Crystal, Space group, Case, Functional, RPBE ΔE_ads(*H) [eV], RPBE ΔE_ads(*Cl) [eV], RPBE adsorption energy of H relative to that of Cl [eV]
monoclinic Ni1 Sn1, C2/m, (1 0 0) face, RPBE, -0.38, -0.64, 0.26